DFT results

Calculations on SeAs2O6F2 in P-3 with HSE06+D3 yield a maximum zone-centre phonon frequency ω_max of the modelled cell of 905.0 cm-1. Calculations on wurtzite ZnO in P6_3mc with DFT (PBEsol) yield a maximum zone-centre phonon frequency ω_max of the modelled cell of 531.3 cm-1. Calculations on Ga3AlO4 in C2 with r2SCAN+D3(BJ)-ATM yield a maximum zone-centre phonon frequency ω_max of the modelled cell of 700.8 cm-1 and a GaO–AlO mixing energy (Immm endmembers as reference) of -29.27 meV/atom. With DFT (r2SCAN), we obtain for AlO in I4/mmm a maximum zone-centre phonon frequency ω_max of the modelled cell of 744.2 cm-1. With PET-OMat-S (machine-learned potential), we obtain for CuSn2 in I4/mcm a maximum zone-centre phonon frequency ω_max of the modelled cell of 140.4 cm-1. Calculations on Ga2CuLa3 in P4/mmm with PET-OMat-S (machine-learned potential) yield a maximum zone-centre phonon frequency ω_max of the modelled cell of 158.4 cm-1. Calculations on HgCdSe2 in P4/mmm with SevenNet-0 (machine-learned potential) yield a maximum zone-centre phonon frequency ω_max of the modelled cell of 145.2 cm-1 and a CdSe–HgSe mixing energy (Fm-3m endmembers as reference) of 8.016 meV/atom. With r2SCAN+D3(BJ), we obtain for Be2Br3Cl in P1 a maximum zone-centre phonon frequency ω_max of the modelled cell of 631.2 cm-1.